Calculated properties

crystal	space group	case	functional	remark	result
L12 TaIr3	-	cadmium atom occupying a tantalum lattice site (Cd_Ta), 1 out of 8	rMS-RPBEl	doubtful: it includes the strain energy of another functional's geometry	substitutional energy 3.8 eV
copper(I) tetracyanoborate	P-43m, No. 215	selenium atom occupying a copper lattice site (Se_Cu), 1 out of 4	hybrid DFT (HSE06)	-	computed widest gap in the density of states around E_F 2.571 eV; computed highest occupied to lowest unoccupied eigenvalue gap 1.402 eV; total spin magnetic moment of the cell 1 μ_B; largest atomic spin magnetic moment 0.338 μ_B
Sc7Co2S2	Imm2, No. 44	(010) facet, film thickness 13.5 Å	DFT (r2SCAN)	-	mean nearest-neighbour distance 2.535 Å; z_max − z_min of the slab's atomic positions 12.21 Å; shortest nearest-neighbor distance 2.398 Å
Cs2HOCl	P21/m	-	hybrid DFT (HSE06)	-	computed band-gap energy 5.0 eV
Au2Cu2Sn	I4mm, No. 107	-	DFT (LDA)	-	density of states N(E) averaged over approximately E_F ± 0.4 eV 0.295 states/eV per atom
stannite-type Cu2ZnSiTe4	-	tin atom occupying a silicon lattice site (Sn_Si), 1 out of 4	r2SCAN+rVV10	-	substitutional energy -0.2 eV
Ga3Al5P8	Amm2	Si substituting for Ga (site 2 of 2), 1 in 6	PET-OMAD-S (machine-learned potential)	-	substitutional energy 0.4 eV
NaLi2Nb3Rh3In3	Imm2, No. 44	-	DFT (PBEsol)	doubtful	conduction-band effective mass 0.25 m_0
C15 TiCo2	Fd-3m	In substituting for Ti, 1 in 8	DFT (LDA)	-	density of states N(E) averaged over approximately E_F ± 0.4 eV 1.432 states/eV per atom
ordered Mg0.5Hg0.5Se	Pna21, No. 33	(100) facet, film thickness 11.1 Å	DFT (PBEsol)	-	E_vac − E_VBM 5.8 eV
Sn3Ge5	Fmm2	-	DFT (PBEsol)	-	density of states N(E) averaged over approximately E_F ± 0.4 eV 0.100 states/eV per atom
Sn2Si3C2Ge3	C2	Ga substituting for Sn, 1 in 6	hybrid DFT (HSE06)	doubtful: it includes the strain energy of another functional's geometry	substitutional energy -0.1 eV
SnZrBr6	R-3, No. 148	(11-20) facet, film thickness 10.2 Å	DFT (r2SCAN)	-	mean nearest-neighbour distance 2.595 Å; z_max − z_min of the slab's atomic positions 10.40 Å; shortest nearest-neighbor distance 2.512 Å
Sr2CaPt7Si2	C2/m, No. 12	neutral platinum vacancy (V_Pt) (site 2 of 3), 36-atom supercell	DFT (r2SCAN)	-	greatest distance moved by any host atom 0.103 Å
Zn3Ga2Si3N8	Cmm2	neutral N vacancy (next to 1 Ga, 1 Si and 2 Zn), 32-atom cell	DFT (r2SCAN)	doubtful	total spin magnetic moment of the cell 0.333 μ_B; largest atomic spin magnetic moment 0.039 μ_B
Y3RhGa3Si2	P-62m, No. 189	-	DFT (PBEsol)	-	bulk modulus B_0 106 GPa
Si4CGe3	P3m1, No. 156	-	rev-vdW-DF2	-	density of states N(E) averaged over approximately E_F ± 0.2 eV 0.108 states/eV per atom
TaW3Si8	C2/m, No. 12	(001) facet, film thickness 11.9 Å	DFT (r2SCAN)	-	mean nearest-neighbour distance 2.548 Å; z_max − z_min of the slab's atomic positions 10.31 Å; shortest nearest-neighbor distance 2.506 Å
ordered Sc0.6Al0.4N	R-3m, No. 166	oxygen atom occupying a nitrogen lattice site (O_N) (site 3 of 3), 1 out of 20	DFT (r2SCAN)	-	unit cell dimension a 3.065 Å; unit-cell edge length c 37.45 Å; average bond length at the dopant site (6 nearest neighbors) 2.213 Å; lattice volume change on a per-atom basis -0.167 %
ordered PdIn0.75Al0.25	P4/mmm, No. 123	neutral antisite palladium on the aluminum sublattice (Pd_Al), 32-atom supercell	WC	-	density of states N(E) averaged over approximately E_F ± 0.4 eV 0.374 states/eV per atom
Ti5Mo	P-1	(001) surface, 19.8 Å film	DFT (r2SCAN)	-	mean nearest-neighbour distance 2.617 Å; z_max − z_min of the slab's atomic positions 17.53 Å; shortest nearest-neighbor distance 2.534 Å
SrRuOsO6	P312	-	DFT (r2SCAN)	doubtful	largest atomic spin magnetic moment 1.460 μ_B
Nb2WS4Se2	Cm, No. 8	2D form, 1 monolayer	rVV10	-	density of states N(E) averaged over approximately E_F ± 0.2 eV 0.716 states/eV per atom
Sn4Ge10SiC	P1, No. 1	-	DFT (r2SCAN)	-	average volume per atom 24 Å^3/atom
TiMo5IrAg	Pmm2, No. 25	-	HSEsol	-	density of states N(E) averaged over approximately E_F ± 0.4 eV 0.714 states/eV per atom
CaMg2Co9	R-3m	neutral Mg vacancy, 36-atom cell, from the pure elements	DFT (r2SCAN)	-	formation energy 2.5 eV
Y4CuIn	P21/m, No. 11	(010) facet, film thickness 3.5 Å	PET-OMat-S (machine-learned potential)	-	surface energy σ 1.0 J/m²
ordered Sn0.5Ge0.5SSe	P3m1, No. 156	-	PBEsol+D3	-	computed highest occupied to lowest unoccupied eigenvalue gap 0.064 eV
HfZr2S3Se3	R3	sheet, 3 layers	r2SCAN+rVV10	doubtful	electron affinity χ 5.3 eV
zinc metatitanate	P-1, No. 2	(001) facet, film thickness 10.0 Å	DFT (PBEsol)	-	surface energy σ 0.6 J/m²
Ti3Zr2C2N3	C2/m, No. 12	(100) facet, film thickness 13.5 Å	DFT (r2SCAN)	-	density of states N(E) averaged over approximately E_F ± 0.2 eV 0.359 states/eV per atom
PtCu2	I41/amd, No. 141	(001) facet, film thickness 16.7 Å	HSE12s	-	density of states N(E) averaged over approximately E_F ± 0.2 eV 0.252 states/eV per atom